{"formula": "clean W(110)", "case": "surface W atom (bonded to H and 10 W, and to C and Zr of the adsorbate; level with the adsorbate-free surface's top heavy atom) beside reacted Zr(NMe2)4 (split into C8H23N4Zr (on W) and H (on W)), adsorption density 0.88 nm⁻²", "xc": "r2SCAN+rVV10", "remark": "other products may be lower", "d_W-H [Å]": 1.83, "minimum W–W bond length [Å]": 2.67, "maximum W–W bond length [Å]": 3.18, "substrate–adsorbate bond distance d(W–C) [Å]": 2.16, "substrate–adsorbate bond distance d(W–Zr) [Å]": 3.58}